First-principles data

At the PBEsol+D3(BJ) level, RbLiTe (space group P4/nmm) shows a calculated band gap of 2.55 eV.
According to SCAN+rVV10, WReS₂Se₂ (space group Cm) has a calculated band gap of 0.00 eV.
According to HISS, Al₃Pt₄La (space group R3̄m) has a calculated band gap of 0.00 eV.
At the DFT-HSE06 level, Li₂Rb₃I₅ (space group Immm) shows a calculated band gap of 4.51 eV.
According to revTPSS, K3ScCl6 (space group R-3) (+2.4% uniaxial strain along [0001]) has a calculated band gap of 4.45 eV.
According to DFT-HSE06, Ba2ZrTiN4 (space group P4mm) (+2.4% biaxial strain in the (001) plane, other dimensions held) has a calculated band gap of 1.99 eV.
At the OFR2 level, YLa₂Sc (space group P4/mmm) shows a calculated band gap of 0.00 eV.
According to DFT-HSE06, Al₃InN₂P₂ (space group Cm) (lattice parameters set to InAl₃N₂As₂ values) (remark: doubtful) has a calculated band gap of 0.28 eV.
According to DFT-HSE06, Mg4ZnO5 (space group I4/mmm) (at 3 GPa) has a calculated band gap of 4.75 eV.
According to HSE06+D3(BJ), BiSb₃S₄Te₂ (space group Cm) has a calculated band gap of 0.94 eV.
According to DD-r²SCANH, ZrCdNa₂O₄ (space group I4̄) has a calculated band gap of 5.72 eV.
At the DD-RSH-CAM level, ZnBeS₂ (space group R3m) (+1.6% biaxial strain in (0001), no Poisson relaxation) shows a calculated band gap of 4.56 eV.
According to r²SCAN+rVV10, GaCuCaBa (space group R3m) has a calculated band gap of 0.00 eV.
At the DFT-HSE06 level, CaAlBiO (space group P63mc) shows a calculated band gap of 1.43 eV.
At the DFT-HSE06 level, BaCa2MgO (space group P4/mmm) shows a calculated band gap of 0.00 eV.
At the DFT-PBEsol level, LaYAg2 (space group Amm2) shows a calculated band gap of 0.00 eV.
According to r²SCAN+rVV10, Sc6TaVO2 (space group Fm-3m) has a calculated band gap of 0.00 eV.
According to HISS, Pt₁₀PrLa (space group Immm) has a calculated band gap of 0.00 eV.
According to DFT-HSE06, PtRh₄ (space group I4/m) has a calculated band gap of 0.00 eV.
At the DFT-PBEsol level, InAgAuY (space group F4̄3m) shows a calculated band gap of 0.00 eV.
According to DFT-HSE06, W₂NbTaB₂ (space group Pm) has a calculated band gap of 0.00 eV.
According to HSE12+SOC, CoRuLaAs₂ (space group I4̄m2) has a calculated band gap of 0.00 eV.
According to r²SCAN+SOC, NbAl₃ (niobium trialuminide) (space group P4/mmm) has a calculated band gap of 0.00 eV. In experiments on NbAl3 (phase not stated), the band gap is 0 eV (metallic, no gap).
According to HSE12, Ni7Ge (space group Fm-3m) (+3.6% biaxial strain in the (001) plane) has a calculated band gap of 0.00 eV.